Relaxed structures from a DFT study of interstitial Be at the P core of the 90° Shockley partial in InP (F-43m)

They can include metastable forms and reference structures, such as a clean host or a free molecule. Learned potentials proposed many of the starting structures, and made any amorphous part.

The defect in the dipole's cell (BeIn288P288, charge +2, net moment 2 μB), relaxed in r2SCAN:
577
Lattice="20.4103 -20.5032 0.021 22.9027 20.5032 -0.0398 0 0 16.707" pbc="T T T"
P 16.289 -14.089 0.017
In 18.708 -13.236 0.015
P 11.421 -10.691 0.029
P 18.675 -10.677 0.009
In 21.087 -9.823 0.005
P 21.127 -7.264 0.003
In 30.647 -6.494 0.012
In 8.954 -6.403 0.019
P 37.703 -3.911 -0.01
P 8.863 -3.84 0.017
In 3.977 -2.996 0.007
In 18.915 -2.986 -0.003
P 3.599 -0.446 0.031
P 19.309 -0.446 -0.002
In 8.184 0.44 0.043
P 36.896 2.944 0
P 22.059 2.986 -0.013
P 15.008 3.112 -0.011
In 17.386 3.917 -0.005
In 39.313 3.858 -0.014
P 31.889 6.338 0.031
P 24.595 6.413 -0.01
P 17.442 6.457 0.002
In 34.314 7.225 0.005
In 19.837 7.291 -0.009
In 27.019 7.25 -0.005
P 12.653 9.816 -0.02
P 19.844 9.84 -0.002
P 27.054 9.813 -0.007
In 15.044 10.662 0.027
In 22.241 10.695 -0.011
In 29.473 10.662 0.007
P 29.443 13.229 -0.013
P 22.19 13.253 -0.013
In 17.392 14.043 -0.009
In 24.594 14.098 -0.02
P 24.47 16.657 -0.034
In 19.655 17.503 -0.029
In 31.876 3.756 0.087
P 14.999 13.212 0.075
In 33.024 -3.161 0.167
In 14.548 0.604 0.2
P 33.006 -0.614 0.382
Be 34.723 -0.512 1.348
In 12.047 0.639 1.433
P 12.744 -3.722 1.948
In 12.669 -6.314 2.041
In 25.36 0.439 1.975
P 11.44 3.068 2.009
In 6.762 3.905 2.035
In 13.803 3.976 2.043
In 9.073 7.311 2.035
P 22.908 20.06 2.043
P 17.643 -17.506 2.106
In 20.052 -16.649 2.102
P 19.923 -14.096 2.098
P 27.099 -14.058 2.075
In 15.034 -13.278 2.109
In 22.324 -13.24 2.092
P 15.035 -10.696 2.099
P 22.282 -10.686 2.09
P 29.459 -10.657 2.075
In 31.873 -9.869 2.084
In 10.216 -9.792 2.119
In 17.461 -9.829 2.099
In 24.679 -9.825 2.088
P 17.509 -7.261 2.102
P 24.7 -7.274 2.086
P 31.859 -7.332 2.081
P 10.234 -7.201 2.104
In 19.935 -6.407 2.093
In 27.096 -6.429 2.082
P 27.175 -3.875 2.075
P 5.228 -3.836 2.107
P 20.08 -3.845 2.095
In 36.602 -3.121 2.128
In 7.648 -2.965 2.137
In 22.506 -2.971 2.075
In 29.565 -3.05 2.086
In 15.272 -2.944 2.065
P 36.55 -0.561 2.069
P 29.819 -0.494 2.057
P 15.845 -0.444 2.143
P 22.911 -0.43 2.05
In 4.78 0.435 2.122
In 18.232 0.434 2.119
In 40.907 0.451 2.054
P 4.409 2.978 2.078
P 18.495 2.986 2.084
P 25.702 2.983 2.055
In 35.582 3.678 2.111
In 28.164 3.802 2.06
In 20.894 3.857 2.08
P 35.516 6.284 2.083
P 21 6.412 2.081
P 28.243 6.373 2.074
P 13.849 6.501 2.079
In 30.677 7.216 2.122
In 16.256 7.291 2.089
In 23.403 7.277 2.079
P 16.249 9.834 2.106
P 23.436 9.836 2.079
P 30.707 9.801 2.094
In 18.644 10.676 2.087
In 25.847 10.686 2.078
P 18.592 13.227 2.087
P 25.814 13.249 2.073
In 20.98 14.093 2.077
In 28.228 14.102 2.076
P 20.851 16.65 2.065
In 23.241 17.508 2.055
In 34.226 -6.439 2.196
P 7.239 -0.413 2.226
P 33.04 2.841 2.227
P 34.178 -3.871 2.309
In 32.113 0.446 2.601
P 12.18 -0.403 3.851
P 30.644 -4.061 4.138
In 11.604 -2.91 4.097
In 28.703 0.437 4.112
P 14.909 2.988 4.12
In 24.498 3.853 4.146
In 10.31 3.981 4.101
P 10.27 6.508 4.123
P 24.452 16.642 4.149
P 21.245 -17.519 4.193
In 23.635 -16.649 4.186
P 16.3 -14.082 4.194
P 23.516 -14.1 4.182
In 18.717 -13.234 4.186
In 25.904 -13.239 4.174
P 11.423 -10.699 4.198
P 18.681 -10.678 4.183
P 25.859 -10.693 4.174
In 28.252 -9.856 4.165
In 13.833 -9.783 4.178
In 21.092 -9.827 4.179
P 21.127 -7.271 4.178
P 28.246 -7.319 4.167
P 13.858 -7.194 4.157
In 30.659 -6.582 4.171
In 16.307 -6.375 4.187
In 23.531 -6.406 4.173
In 9.027 -6.287 4.194
P 23.653 -3.852 4.169
P 37.746 -3.917 4.232
P 16.419 -3.809 4.194
P 9.056 -3.674 4.193
In 3.951 -3.008 4.186
In 18.886 -2.969 4.178
In 26.054 -2.993 4.165
P 3.575 -0.459 4.17
P 19.322 -0.434 4.235
P 26.338 -0.442 4.153
P 39.79 -0.423 4.17
In 1.167 0.437 4.164
In 14.637 0.429 4.201
In 21.757 0.439 4.167
In 37.396 0.501 4.22
P 29.348 2.937 4.183
P 22.076 2.986 4.161
P 36.912 3.001 4.201
P 7.925 3.127 4.151
In 17.312 3.845 4.163
In 39.342 3.871 4.159
P 31.881 6.331 4.233
P 17.405 6.401 4.175
P 24.611 6.415 4.158
In 34.314 7.214 4.17
In 12.67 7.318 4.167
In 19.806 7.257 4.168
In 27.032 7.269 4.155
P 19.829 9.812 4.172
P 27.077 9.839 4.16
P 12.649 9.85 4.169
In 15.052 10.659 4.193
In 22.226 10.677 4.168
In 29.5 10.708 4.171
P 15.024 13.202 4.229
P 22.18 13.235 4.165
P 29.506 13.292 4.158
In 17.415 14.038 4.195
In 24.582 14.085 4.16
In 19.682 17.523 4.167
In 8.276 0.621 4.322
In 31.86 3.751 4.315
In 32.926 -3.089 4.425
P 32.221 -0.609 5.083
In 10.97 0.636 5.801
P 30.153 -0.636 5.94
In 29.582 -3.131 6.216
P 36.175 -0.492 6.182
In 40.958 0.454 6.248
P 25.673 3.005 6.25
P 11.434 3.093 6.194
In 20.885 3.845 6.244
In 13.853 3.888 6.232
In 28.117 3.861 6.235
P 13.84 6.435 6.239
In 9.074 7.305 6.221
In 23.403 7.266 6.245
In 25.847 10.673 6.249
P 25.809 13.236 6.245
In 28.223 14.087 6.241
In 23.254 17.511 6.247
P 22.957 20.067 6.239
P 17.64 -17.508 6.296
In 20.05 -16.646 6.287
P 19.92 -14.093 6.28
P 27.098 -14.057 6.272
In 15.08 -13.22 6.282
In 22.323 -13.24 6.274
P 15.054 -10.654 6.266
P 22.283 -10.685 6.27
P 29.456 -10.66 6.256
In 31.86 -9.855 6.282
In 10.218 -9.793 6.283
In 17.479 -9.815 6.271
In 24.68 -9.825 6.261
P 17.521 -7.256 6.263
P 24.704 -7.274 6.261
P 31.85 -7.319 6.283
P 10.232 -7.202 6.28
In 34.24 -6.499 6.343
In 19.943 -6.405 6.266
In 27.105 -6.445 6.259
In 12.667 -6.319 6.265
P 5.217 -3.855 6.266
P 27.185 -3.894 6.251
P 20.079 -3.849 6.26
P 12.733 -3.725 6.263
In 7.635 -2.977 6.261
In 22.499 -2.979 6.259
In 36.528 -3.041 6.28
In 15.238 -2.919 6.3
P 7.077 -0.455 6.299
P 22.876 -0.436 6.272
In 4.678 0.441 6.264
In 18.082 0.44 6.302
In 25.271 0.47 6.262
P 4.406 2.988 6.254
P 18.473 2.981 6.253
In 6.766 3.906 6.269
In 35.666 3.854 6.307
P 20.996 6.404 6.254
P 28.226 6.417 6.256
P 35.566 6.409 6.267
In 16.238 7.273 6.262
In 30.662 7.25 6.295
P 16.241 9.82 6.277
P 23.434 9.826 6.253
P 30.701 9.824 6.265
In 18.643 10.651 6.265
P 18.607 13.199 6.274
In 20.988 14.087 6.258
P 20.868 16.644 6.254
P 34.195 -3.953 6.427
P 15.606 -0.374 6.406
P 33.24 2.946 6.412
In 33.865 0.469 6.765
P 10.543 -0.472 8.064
P 26.591 -0.428 8.243
In 29.073 0.445 8.153
In 37.375 0.393 8.236
In 28.28 -9.808 8.343
P 28.302 -7.258 8.347
P 13.886 -7.229 8.336
In 23.539 -6.398 8.35
P 30.783 -3.864 8.339
P 16.463 -3.841 8.349
P 23.677 -3.838 8.343
In 11.283 -2.953 8.266
In 26.083 -2.959 8.326
P 39.776 -0.45 8.315
In 21.705 0.447 8.341
P 7.948 2.997 8.33
P 22.053 2.991 8.342
P 29.382 2.979 8.294
P 15.008 3.11 8.341
In 10.291 3.948 8.298
In 17.386 3.918 8.347
In 24.474 3.868 8.336
In 39.312 3.856 8.348
P 24.591 6.421 8.344
P 10.262 6.478 8.304
P 17.441 6.458 8.349
In 12.668 7.277 8.326
In 19.838 7.288 8.346
In 27.014 7.26 8.349
P 12.655 9.811 8.331
P 27.052 9.821 8.345
In 22.243 10.69 8.345
P 22.195 13.247 8.348
P 29.443 13.233 8.338
In 24.599 14.093 8.34
P 24.48 16.652 8.334
In 19.658 17.497 8.338
P 21.254 -17.521 8.373
In 23.64 -16.648 8.368
P 16.289 -14.089 8.374
P 23.527 -14.094 8.361
In 18.708 -13.235 8.369
In 25.906 -13.197 8.351
P 11.418 -10.677 8.381
P 18.677 -10.675 8.363
P 25.88 -10.652 8.35
In 13.841 -9.804 8.36
In 21.09 -9.82 8.358
P 21.131 -7.261 8.356
In 8.954 -6.401 8.371
In 16.326 -6.399 8.355
In 30.704 -6.427 8.363
P 37.708 -3.92 8.36
P 8.864 -3.838 8.37
In 3.985 -2.999 8.367
In 18.908 -2.984 8.354
P 3.624 -0.446 8.401
P 19.294 -0.444 8.356
In 1.194 0.435 8.383
In 8.187 0.441 8.396
P 36.901 2.933 8.371
In 31.865 3.779 8.437
P 31.883 6.357 8.38
In 34.308 7.243 8.355
P 19.845 9.837 8.357
In 15.05 10.647 8.37
In 29.472 10.668 8.355
P 15.011 13.193 8.414
In 17.401 14.036 8.35
In 33.188 -3.081 8.593
In 14.548 0.603 8.554
P 33.938 -0.614 9.212
In 12.047 0.638 9.788
P 35.983 -0.621 10.14
P 12.743 -3.719 10.303
P 29.987 -0.495 10.303
In 25.353 0.448 10.335
P 27.096 -14.059 10.429
In 22.324 -13.235 10.446
P 22.287 -10.682 10.442
P 29.451 -10.666 10.429
In 31.863 -9.891 10.434
In 24.684 -9.818 10.439
P 31.844 -7.359 10.432
P 24.714 -7.266 10.435
In 19.936 -6.405 10.445
In 27.112 -6.417 10.428
In 12.669 -6.31 10.396
P 27.208 -3.861 10.412
P 20.08 -3.844 10.448
In 22.505 -2.968 10.426
In 29.604 -3.04 10.412
In 15.271 -2.942 10.421
P 22.908 -0.426 10.406
In 40.88 0.446 10.419
P 4.414 2.977 10.435
P 18.492 2.99 10.439
P 25.694 2.992 10.407
P 11.439 3.067 10.362
In 35.547 3.71 10.44
In 28.153 3.819 10.411
In 6.765 3.905 10.389
In 20.892 3.859 10.438
In 13.803 3.973 10.396
P 35.511 6.309 10.429
P 21 6.414 10.439
P 28.238 6.386 10.427
P 13.85 6.498 10.431
In 9.069 7.305 10.388
In 16.258 7.285 10.44
In 23.403 7.278 10.437
P 23.438 9.835 10.437
P 30.704 9.815 10.444
In 18.642 10.676 10.445
In 25.849 10.684 10.436
P 25.818 13.246 10.431
In 20.98 14.088 10.435
In 28.233 14.099 10.433
P 20.851 16.645 10.429
In 23.24 17.508 10.415
P 22.888 20.059 10.405
P 17.65 -17.509 10.461
In 20.056 -16.645 10.458
P 19.923 -14.093 10.452
In 15.031 -13.27 10.46
P 15.036 -10.69 10.452
In 10.215 -9.783 10.473
In 17.462 -9.827 10.452
P 17.51 -7.259 10.455
P 10.234 -7.195 10.458
P 5.235 -3.839 10.465
In 36.518 -3.132 10.457
In 7.654 -2.966 10.493
P 15.843 -0.442 10.501
In 4.801 0.437 10.486
In 18.229 0.438 10.48
In 30.67 7.236 10.47
P 16.25 9.826 10.456
P 18.59 13.228 10.451
In 34.227 -6.544 10.551
P 7.256 -0.413 10.584
P 33.026 2.885 10.569
P 34.171 -4.01 10.707
In 32.295 0.422 10.884
P 12.183 -0.402 12.206
P 39.592 -0.436 12.435
In 28.802 0.421 12.363
In 37.103 0.417 12.408
P 21.248 -17.52 12.545
In 23.636 -16.649 12.54
P 16.283 -14.105 12.541
P 23.513 -14.101 12.535
In 18.702 -13.247 12.537
In 25.901 -13.241 12.528
P 18.676 -10.688 12.535
P 25.853 -10.696 12.527
In 28.246 -9.863 12.52
In 13.834 -9.778 12.531
In 21.088 -9.831 12.531
P 21.129 -7.273 12.527
P 28.237 -7.327 12.518
P 13.86 -7.19 12.511
In 30.651 -6.599 12.524
In 16.309 -6.373 12.541
In 23.534 -6.405 12.52
P 30.622 -4.08 12.481
P 16.422 -3.807 12.549
P 23.663 -3.849 12.511
In 3.954 -3.01 12.541
In 18.889 -2.968 12.532
In 26.066 -2.986 12.496
In 11.605 -2.91 12.453
P 3.576 -0.461 12.521
P 26.412 -0.44 12.47
In 1.169 0.436 12.51
In 21.762 0.439 12.527
P 29.347 2.939 12.518
P 14.909 2.989 12.476
P 22.077 2.987 12.517
P 36.866 2.965 12.508
P 7.926 3.124 12.505
In 17.311 3.847 12.519
In 39.304 3.839 12.495
In 24.498 3.854 12.504
In 10.311 3.978 12.455
P 17.403 6.403 12.532
P 24.612 6.415 12.515
P 10.269 6.503 12.475
In 34.312 7.226 12.521
In 12.669 7.31 12.52
In 19.804 7.258 12.525
In 27.034 7.267 12.516
P 12.647 9.841 12.52
P 19.828 9.813 12.529
P 27.079 9.837 12.519
In 22.226 10.676 12.525
In 29.501 10.707 12.529
P 22.181 13.233 12.521
P 29.508 13.291 12.516
In 17.393 14.062 12.543
In 24.583 14.082 12.515
P 24.455 16.639 12.503
In 19.641 17.525 12.503
P 11.423 -10.69 12.552
In 9.028 -6.287 12.551
P 37.695 -3.883 12.572
P 9.059 -3.675 12.551
P 19.326 -0.432 12.591
In 14.639 0.43 12.559
In 31.835 3.788 12.638
P 31.875 6.36 12.579
In 15.059 10.626 12.554
P 15.028 13.161 12.598
In 8.287 0.62 12.682
In 32.913 -3.14 12.762
P 32.203 -0.651 13.299
P 30.171 -0.65 14.247
In 10.973 0.634 14.158
In 40.872 0.443 14.505
P 11.435 3.093 14.549
P 22.898 20.068 14.547
P 17.62 -17.514 14.627
In 20.035 -16.656 14.629
P 19.91 -14.102 14.63
P 27.094 -14.062 14.625
In 15.08 -13.221 14.629
In 22.314 -13.247 14.626
P 15.055 -10.655 14.617
P 22.274 -10.692 14.623
P 29.449 -10.671 14.609
In 31.854 -9.869 14.632
In 10.22 -9.796 14.642
In 17.48 -9.816 14.622
In 24.671 -9.831 14.614
P 17.524 -7.256 14.615
P 24.692 -7.28 14.612
P 31.833 -7.336 14.639
P 10.234 -7.205 14.638
In 19.947 -6.405 14.616
In 27.092 -6.45 14.607
In 12.668 -6.32 14.62
P 5.218 -3.857 14.62
P 27.161 -3.898 14.593
P 20.088 -3.849 14.61
P 12.734 -3.725 14.618
In 29.558 -3.143 14.552
In 7.634 -2.978 14.616
In 22.512 -2.979 14.605
In 36.477 -3.028 14.642
P 36.111 -0.471 14.57
P 22.913 -0.438 14.614
In 4.678 0.438 14.615
In 25.323 0.455 14.588
P 4.405 2.985 14.607
P 18.474 2.982 14.608
P 25.681 2.996 14.601
In 20.886 3.844 14.6
In 28.126 3.842 14.585
In 6.766 3.902 14.622
In 13.852 3.89 14.588
In 35.659 3.85 14.629
P 13.839 6.436 14.596
P 20.997 6.403 14.609
P 28.232 6.401 14.611
P 35.568 6.407 14.612
In 9.07 7.296 14.573
In 16.238 7.27 14.624
In 23.404 7.265 14.602
P 16.241 9.816 14.648
P 23.435 9.825 14.609
P 30.702 9.822 14.625
In 18.638 10.661 14.616
In 25.848 10.671 14.606
P 18.595 13.212 14.617
P 25.81 13.234 14.6
In 20.979 14.094 14.605
In 28.223 14.085 14.597
P 20.85 16.652 14.586
In 23.238 17.515 14.584
In 34.227 -6.528 14.694
In 15.24 -2.92 14.655
P 7.076 -0.456 14.652
In 18.085 0.441 14.657
P 33.221 2.996 14.719
In 30.664 7.247 14.656
P 34.163 -3.988 14.774
P 15.609 -0.374 14.762
In 33.755 0.512 14.926
P 10.541 -0.473 16.421
In 29.112 0.419 16.51
In 11.282 -2.954 16.62
P 26.611 -0.439 16.593
P 39.819 -0.442 16.632
In 37.432 0.427 16.574
P 29.396 2.958 16.648
P 21.239 -17.526 16.716
In 23.628 -16.658 16.717
P 23.516 -14.105 16.712
In 25.895 -13.213 16.704
P 25.86 -10.671 16.704
In 13.841 -9.81 16.713
In 28.258 -9.84 16.697
P 28.252 -7.298 16.702
P 13.887 -7.234 16.689
In 16.328 -6.402 16.707
In 23.535 -6.401 16.704
P 30.65 -3.955 16.698
P 16.468 -3.843 16.701
P 23.674 -3.841 16.696
In 26.08 -2.965 16.682
In 1.158 0.428 16.699
In 21.725 0.441 16.681
P 7.948 2.997 16.683
In 10.291 3.949 16.652
In 24.482 3.858 16.687
P 10.261 6.478 16.658
In 12.667 7.281 16.682
